Simulation summary

HISS run on TaNb3AsBi3 (space group Pmm2, No. 25), uniaxially strained by +2.4% along [010], zero transverse strain finished: calculated bandgap = 0.0 eV